* a free-standing (101) film of 8 cation layers cut from polar orthorhombic (Pca21) HfO2, polar axis c, with 3 NH3 taken up on each face per 36 Å² cell: one-shot HSE06 on r2SCAN+rVV10 orbitals and geometries (remark: not checked against measurements; it may have no barrier to the lower form; some molecules are loosely bound and turn easily; sensitive to the arrangement of H; only metastable; the k-mesh can miss a band edge) electron affinity (EA) based on the bulk conduction band edge, on the face with positive polarisation charge -1.21 eV, E_vac − E_CBM(bulk) at the negative polar face 1.29 eV
* isolated slab with 5 metal-atom layers built from bulk P21/c ZrO2 in the (111) orientation, with 2 adsorbed H2O per face in a 49 Å² surface unit cell: r2SCAN+rVV10 (remark: not checked against measurements; sensitive to the arrangement of H; the k-mesh can miss a band edge) EA (bulk band edge, mean of both faces) 2.71 eV
* free-standing (001) slab of polar orthorhombic (Pca21) Hf0.5Zr0.5O2 with 6 cation layers, polar axis c, Hf and Zr in alternate planes, at -3% biaxial strain, with 1 × (OH⁻ added on the positive face and H⁺ added on the negative face) per 25 Å² cell: r2SCAN+rVV10 (remark: not checked against measurements; sensitive to the arrangement of H; the k-mesh can miss a band edge) electron affinity (EA) based on the bulk conduction band edge, on the face with positive polarisation charge 2.15 eV, E_vac − E_CBM(bulk) at the negative polar face 2.78 eV